First-principles data

We ran DD-r²SCAN on the Si-W pair (Si_Hf–W_Hf) in monoclinic hafnia (P2₁/c, #14) (net spin 1 μB at charge +1 and 2 μB at charge 0, in a metastable form at charge 0) (remark: the host also self-traps holes; such values missed their lab check) and found that its E_em for hole capture at q = 0 (vertical, if radiative) is 3.30 eV and its vertical excitation energy from the VBM to the defect level, initial charge state +1 is 5.36 eV.
When RuO₂ (ruthenium(IV) oxide) (P4₂/mnm, #136) (rutile-type structure, in shear on (110) along [001], other stresses relaxed) is calculated with PBEsol (remark: the same calculation in r2SCAN missed its lab check; in r2SCAN an instability sets in before the peak; the crystal gives way abruptly), the ideal shear strength (first maximum of the true stress) is 28.9 GPa.
We ran HSE06 on r²SCAN geometries on InAlP₂ (P-4m2) with a substitutional Mg concentration of 6.8×10²⁰/cm³ (6.25% of Al lattice sites) (ordered alloy, periodic array of neutral dopants, at the undoped r2SCAN lattice, no spin-orbit coupling) (remark: not checked against measurements) and found that its ε_v − ε_F is 0.218 eV and its distance of the Fermi level below the bottom of the conduction band is 2.458 eV.
When an O atom (neighbours Ga at 1.88 Å (which has 4 O), Zn at 1.97 Å (4 O), Zn at 2.04 Å (3 O), In at 2.13 Å (5 O); 2.62 Å from the defect) at an O vacancy holding one H (charge +1; as H on metal; the missing O was bonded to 1 Ga and 3 Zn; nearest metals Zn at 1.8 Å, Zn at 1.8 Å, Zn at 2.7 Å, Zn at 2.9 Å and Ga at 2.9 Å) in amorphous In-Ga-Zn-O (In:Ga:Zn = 1:3:6) is calculated with r2SCAN (remark: such values missed their lab check; a learned potential made the glass; includes a lasting rearrangement of the glass), the C_Q(¹⁷O) is 2.02 MHz and the asymmetry parameter η of the electric field gradient tensor is 0.48.
When the Hf-vacancy pair (Hf_In–V_In) in bixbyite indium(III) oxide (Ia3̄, #206) (charge -1, spin 1/2, on the In site with 6 O at a mean 2.18 Å and the In site with 6 O at a mean 2.19 Å, about C1 symmetry, nucleus: O with 4 In at 2.16 to 2.22 Å, 2.66 Å from the atom with the most spin) is calculated with HSE06 (remark: this charge is never the stable one; the sign means little, as η is near 1), the oxygen-17 quadrupole coupling constant (QCC) is -1.35 MHz and the η_Q is 0.98.
We ran PBEsol on the band of the B-Cl stretch of Cl bonded to B and two Mo (mixed with the Mo-B stretch of B bonded to two Cl and three Mo; B-Cl stretch of Cl bonded to B and Mo; one mode per cell) at the reacting site after the step BCl3 → BCl2* + Cl* on clean Mo(110) (1.1 nm² cell) (remark: not checked against measurements; the product may have lower forms) and found that its surface-normal component of the infrared intensity per cell is 0.9 km/mol.
When a Mo atom (in F4HMoO; bonded to 4 F and O, and to 2 O of the surface) of the adsorbed product of the step O-MoF5* + H2O → O-MoF4(OH)* + HF (earlier: MoF6 binds at O-H and loses F as HF) on amorphous InGaZnO4 with 6.9 OH per nm² (coverage 0.86 per nm²) is calculated with HSE06 ΔSCF on r²SCAN+rVV10 geometries (remark: its lab check passed, but had no case like this; one small patch, and a learned potential made the glass; the surface is metastable, as it has a lower form; its calibration, in a metal, may not carry over; the product may have lower forms; less sure, as electrons probably drifted into a level that the hole pulls down; functionals disagree widely; less sure for a transition metal in a compound), the Mo 3d5/2 binding energy (referenced to the vacuum level of the adsorbate-free surface, calibrated to one measured line) is 240.01 eV.
We ran r2SCAN on VAl₃ (vanadium trialuminide) (I4/mmm, #139) (D022 structure, in shear on (001) along [110], other stresses relaxed) (remark: run without spin, though a magnetic state lies lower at the highest stress) and found that its relative volume change at 1.4% shear strain is 0.0 %, its relative volume change at 3.5% shear strain is 0.1 %, its relative volume change at 7% shear strain is 0.5 %, its relative volume change at 10.5% shear strain is 1.1 %, its relative volume change at 14% shear strain is 1.9 % and its relative volume change at 17.5% shear strain is 2.8 %.
We ran r²SCAN+rVV10 on W(NtBu)2(NMe2)2 adsorbed on amorphous Al2O3 with 7.2 F per nm² (coverage 0.45 per nm², intact) (remark: one small patch, and a learned potential made the glass; the surface is metastable, as it has a lower form) and found that its adsorbate charge state from Bader charge analysis (net charge, electron gain negative) is 0.11 e and its vacuum-level change caused by the adsorbate is -1.57 eV.
When a Zn atom (bonded to 3 O; to 4 O without the defect; 2.66 Å from the defect) at an O vacancy (charge +2; the missing O was bonded to 4 Zn; nearest metals Zn at 2.3 Å, Zn at 2.5 Å, Zn at 2.7 Å, Zn at 2.7 Å and Ga at 3.3 Å) in amorphous Ga-Zn oxide (Ga:Zn = 1:1) is calculated with LAK on r²SCAN geometries (remark: such values missed their lab check; a learned potential made the glass), the electric quadrupole interaction constant C_Q(⁶⁷Zn) is 44.3 MHz.
When the O vacancy (V_O) in zircon (ZrSiO₄) (net spin 1 μB at charge -1 and 0 μB at charge -2, in a metastable form at charge -1) is calculated with HSE06 (remark: the spin is unsure; a lower electronic state was found; such energies were too low in their lab check), the vertical optical ionization energy, electron to the conduction band, initial charge state -2 is 1.52 eV and the E_em for hole capture at q = -2 (vertical, if radiative) is 4.94 eV.
We ran r2SCAN on Ga_P substitutional defect at a 30° Shockley partial with B core in BP (boron phosphide) (F4̄3m, #216) (Burgers vector 1/6⟨112⟩, line along ⟨110⟩, glide plane (111), core structure: glide set, with its core atoms paired along the line, one defect per 12.8 Å of line) (remark: this method missed its lab check in Si) and found that its segregation energy from the bulk (charge state -1) to the dislocation core (charge state 0), Fermi level at mid-gap, sign chosen so that positive means attraction is 0.88 eV, its binding energy to the dislocation in charge state +1 (positive = attractive) is 1.24 eV, its binding energy to the dislocation in charge state 0 (positive = attractive) is 1.19 eV and its binding energy to the dislocation in charge state -1 (positive = attractive) is 0.57 eV.
We ran r2SCAN on an O atom (bonded to 2 Ga and 1 Zn; 3.77 Å from the defect) at an O vacancy with one H 2.8 Å away (charge -1; as H on metal; the missing O was bonded to 2 Ga and 1 Zn; the metals nearest to the vacant site are Ga at 1.5 Å, Ga at 1.5 Å, Zn at 2.6 Å, Ga at 3.5 Å and Zn at 3.5 Å) in a-GaZnO (Ga:Zn = 2:1) (remark: such values missed their lab check; a learned potential made the glass; metals trap two of the electrons) and found that its C_Q(¹⁷O) is 5.19 MHz and its asymmetry parameter η of the electric field gradient tensor is 0.33.
When zinc blende AlN with Sr on 25% of the cation sites and Sn on 25% of the cation sites (stress-free, one quasi-random Al24Sr12Sn12N48 cell) is calculated with HSE06 on r²SCAN+rVV10 geometries (remark: not checked against measurements), the relative energy with respect to the wurtzite phase is 99.4 meV per formula unit.
We ran HSE06 (partly with r²SCAN force constants) + T-matrix on Zn in an interstitial position (Znᵢ) in β-silicon nitride (P6₃/m, #176) (neutral) (remark: not checked against measurements; this method makes the pure crystal's conductivity far too high; rough, as an atom is too loosely held to be harmonic) and found that its frequency of the lowest phonon-scattering resonance, sharp or broad, determined from scattering phase shifts is 0.74 THz.
We ran r2SCAN on an O atom (bonded to 3 Ga and 1 Zn at 1.91 to 2.17 Å) in amorphous In-Ga-Zn-O (In:Ga:Zn = 1:4:1) (defect-free, quenched sample 7) (remark: such values missed their lab check; a learned potential made the glass) and found that its C_Q(¹⁷O) is -1.49 MHz and its asymmetry parameter η of the electric field gradient tensor is 0.52.